DFT results

Mg_Hf in monoclinic HfO2 (P2_1/c) (net spin 1 μB at charge +1 and 0 μB at charge 0) was studied in r2SCAN meta-GGA (remark: the same atoms are lower as another defect), where its mass-weighted atomic displacement between the relaxed +1 and 0 charge states equals 2.73 amu^½ Å and its largest atomic displacement between the +1 and 0 charge states equals 0.17 Å. Within DD-r²SCAN, As_i in Si (net spin 0 μB at charge +3 and 1 μB at charge +2) (remark: the same atoms are lower as another defect; it has rearranged away from the named sites; one charge is never the lowest (negative U)) is found to have a mass-weighted atomic displacement between the relaxed +3 and +2 charge states of 6.25 amu^½ Å and a largest atomic displacement between the +3 and +2 charge states of 0.72 Å. Within r2SCAN meta-GGA, Ir on Ga's site in wurtzite GaN (P63mc) (net spin 2 μB at charge 0 and 3 μB at charge -1) is found to have a mass-weighted atomic displacement between the relaxed 0 and -1 charge states of 3.04 amu^½ Å and a largest atomic displacement between the 0 and -1 charge states of 0.22 Å. extra H atom at an interstitial site near the amorphous Al2O3/amorphous InGa3Zn2O8 interface (1.9 Å into the amorphous Al2O3 from interface 1, bonded to 1 O at charge +1, bonded to 1 Ga at charge -1) was studied in HSE06 hybrid DFT (remark: one site in one model; one charge is only metastable; its depth differs with its charge; this method missed its lab check; includes rebonding), where its ΔQ between the relaxed geometries of charge states +1 and -1 equals 10.3 amu^½ Å. P_O in α-quartz SiO2 (P3_221) (net spin 1 μB at charge +4 and 0 μB at charge +3, in a metastable form at charge +3) was studied in DD-r²SCAN (remark: it has rearranged away from the named sites; one charge is never the lowest (negative U); a lower electronic state was found; an unsure charge correction), where its mass-weighted atomic displacement between the relaxed +4 and +3 charge states equals 2.77 amu^½ Å and its largest atomic displacement between the +4 and +3 charge states equals 0.29 Å. Al on Si's site in HfSiO4 (I41/amd) (net spin 2 μB at charge +1 and 1 μB at charge 0) was studied in HSE06 hybrid DFT (remark: the same atoms are lower as another defect), where its mass-weighted atomic displacement between the relaxed +1 and 0 charge states equals 2.80 amu^½ Å and its largest atomic displacement between the +1 and 0 charge states equals 0.17 Å. Co_i in sapphire (Al2O3) (net spin 3 μB at charge +2 and 2 μB at charge +1) was studied in HSE06 hybrid DFT, where its mass-weighted atomic displacement between the relaxed +2 and +1 charge states equals 1.10 amu^½ Å and its largest atomic displacement between the +2 and +1 charge states equals 0.08 Å. Within HISS, interstitial H next to interstitial O in β-Si3N4 (P63/m) (net spin 1 μB at charge -2 and 0 μB at charge -3, in a metastable form at charge -2) (remark: one charge is never the lowest (negative U); the pair isn't bound at some charges) is found to have a mass-weighted atomic displacement between the relaxed -2 and -3 charge states of 1.82 amu^½ Å and a largest atomic displacement between the -2 and -3 charge states of 0.44 Å.